Computed values

compound; space group; method; lowest zone-center optical phonon frequency (negative if imaginary) [1/cm]
LiRh6Si4; P-6m2; PET-MAD-S 1.6 (machine-learned potential); 113.9